Calculated properties

compound  system  functional  remark  result
vitreous GeSe  reaction Ge-Ge + CH3OH → Ge-OCH3 + H-Ge of one molecule with one Ge-Ge bond, one scissile bond of 2.55 Å chosen for a low-energy transition state, 1 Se and 3 Ge around the attacked Ge, 3 Se and 1 Ge around the leaving Ge at 110°, 110° and 127° to the scissile bond  rev-vdW-DF2 on r2SCAN+rVV10 geometries  not checked against measurements; a learned potential made the glass; other bonds change too  energy of the molecule beside the bond before it reacts (relative to the free gas and the empty glass) 0.60 eV
amorphous In-Ga oxide (In:Ga = 1:5)  O atom (bonded to 2 In and 2 Ga; to 1 In and 2 Ga without the defect; 2.43 Å from the defect) at interstitial H (charge -1; as H on metal; nearest metals Ga at 1.6 Å, Ga at 2.3 Å, Ga at 2.4 Å, Ga at 2.8 Å and Ga at 3.0 Å)  HSE06 on r2SCAN geometries  such values missed their lab check; a learned potential made the glass; usually not the lowest form at this charge; the sign means little, as η is near 1  quadrupole coupling C_Q of ¹⁷O -2.09 MHz